vdW-DF3-opt1 gives CaAuZn2Ga (Fmm2, orthorhombic) a near-Fermi-level density of states (DOS, window half-width ≈ 0.4 eV) of 0.447 states/eV per atom.